r2SCAN run on Rb3BaBi(P2O7)2 [P21] finished: stiffness coefficient c44 = 20.8 GPa, stiffness coefficient c55 = 15.0 GPa, stiffness coefficient c66 = 15.0 GPa, stiffness coefficient c15 = 0.6 GPa, stiffness coefficient c25 = 1.7 GPa, stiffness coefficient c35 = -1.0 GPa
r2SCAN run on La₆Ag₃Ga [P2₁/m] finished: Bader partial charge averaged over La sites = 1.02 e, Bader partial charge averaged over Ag sites = -1.45 e, Bader partial charge averaged over Ga sites = -1.78 e
r2SCAN run on ZrRh₂IrB [P4/mmm] finished: ρλ product along the least favorable axis = 524 ×10⁻¹⁶ Ω m²
r2SCAN+rVV10 run on C₆H₈N₂S₄ [P2₁/c] finished: E_hull = 248 meV/atom, cohesive energy of the solid = 4.31 eV per atom, mass density = 1.71 g/cm³
r2SCAN shifted to the HSE06 gap run on gadolinium sesquisulfide [Pnma] finished: refractive index at 589 nm for light polarized along a = 2.92, refractive index for 589 nm light polarised parallel to the b-axis = 2.93, refractive index for 589 nm light polarised parallel to the c-axis = 2.96
r2SCAN+rVV10 run on Ge₂Sb₂S₅ [P3̄m1] finished: K_0 = 29 GPa
r2SCAN+rVV10 run on InGa2Te4 [I-42m] finished: mean imaginary part of the interband dielectric function from 800 to 2500 nm = 4.0
r2SCAN run on Ba₂Ni₂Ge₂N [C2/m] finished: Ba 5p PDOS per atom integrated over occupied states = 6.0, occupied Ba 5p band center relative to the Fermi level = -13.59 eV, Ni 3d PDOS per atom integrated over occupied states = 8.7, occupied Ni 3d band center relative to the Fermi level = -2.42 eV, Ge 4s PDOS per atom integrated over occupied states = 1.6, occupied Ge 4s band center relative to the Fermi level = -8.56 eV
r2SCAN+U run on MgNi3(P2O7)2 [P21/c] finished: stiffness coefficient c46 = -3.2 GPa
r2SCAN+U shifted to the HSE06 gap run on LiMnF4 [I41md] finished: optical absorption edge at 1 μm⁻¹ (direct transitions only) = 4.01 eV, calculated onset energy in excess of the band gap E_g = 0.13 eV, optical absorption edge at 10 μm⁻¹ (direct transitions only) = 4.09 eV, α_dir(589 nm) = 0.00 per μm, ideal solar conversion efficiency of a 0.5 micron thick PV cell without phonon-assisted absorption = 0.0 %
r2SCAN+U shifted to the HSE06 gap run on Na₄Cr₃VO₈ [R3̄m] finished: index of refraction at 589 nm for light polarized perpendicular to the c-axis = 2.06, refractive index for 589 nm light polarised parallel to the c-axis = 1.88
r2SCAN run on Mg₄Ag₄Zn₃ [I4/mmm] finished: ΔE_f = -0.12 eV per atom
r2SCAN run on KNb₁₃O₃₃ [C2/m] finished: E_hull = 4 meV/atom, cohesive energy of the solid = 6.67 eV per atom, mass density = 4.41 g/cm³
r2SCAN+rVV10 run on bromophenylboronic acid [P1̄] finished: stiffness coefficient c44 = 9.4 GPa, stiffness coefficient c55 = 6.6 GPa, stiffness coefficient c66 = 7.3 GPa, stiffness coefficient c14 = 1.5 GPa, stiffness coefficient c15 = 3.3 GPa, stiffness coefficient c16 = -0.5 GPa
r2SCAN+rVV10 run on YAgSn2Se4 [P2/m] finished: average electron effective mass = 0.44 m_e
r2SCAN run on Y₂Ni₄RuGa₃ [P4̄m2] finished: Y-4d N(E_F) per eV per Y atom = 0.53, Ni-3d N(E_F) per eV per Ni atom = 0.55, Ru-4d N(E_F) per eV per Ru atom = 1.16, Ga-4s N(E_F) per eV per Ga atom = 0.033, Ga-4p N(E_F) per eV per Ga atom = 0.35